| compound | space group | case | functional | result |
|---|---|---|---|---|
| Pd$_8$Ga$_2$Te | No. 74 | (010)-oriented surface | r2SCAN | surface energy σ 1.0 J/m^2 |
| Ta$_2$Mn$_3$Ir | No. 166 | (01-15)-oriented surface | r2SCAN | work function φ 4.3 eV |